First-principles data

1. (NO2)2Zr4(NO3)(PO4)2(OH)F10 in P1, triclinic: HSEsol calculated min. direct gap 4.23 eV, calculated SOC-corrected band gap 4.23 eV, density 2.30 g cm⁻³, energy above the lowest-energy combination of other phases 68 meV/atom
2. ZnBeBPN4 in I-4: r²SCAN calculated min. direct gap 4.42 eV
3. Sc2Te3 in Fddd: HSE06 calculated min. direct gap 0.60 eV
4. calcium metavanadate in C2/m, monoclinic: HSE06 calculated min. direct gap 4.17 eV
5. Li2BON in Pmmn: HSE06 calculated min. direct gap 4.91 eV
6. BaBiCuF7 in P2_1/c, monoclinic: r²SCAN calculated min. direct gap 1.47 eV
7. BaIn2RuO6 in P6_3/mmc, hexagonal: r²SCAN calculated min. direct gap 0.57 eV
8. CeMnCl6 in P2/c, monoclinic: HSE06 calculated min. direct gap 2.07 eV, density 3.05 g cm⁻³, energy above the lowest-energy combination of other phases 114 meV/atom
9. Zn2Sc2S5 in Cc, monoclinic: r²SCAN+rVV10 calculated min. direct gap 1.56 eV
10. Li2AgSiO4 in P4_2/m, tetragonal: HSE06 calculated min. direct gap 2.18 eV
11. PbNiO(BO3) in Pnma, orthorhombic: r²SCAN+U calculated min. direct gap 0.28 eV
12. Ba2Si(BF4)2F6 in C2/m, monoclinic: r²SCAN calculated min. direct gap 8.99 eV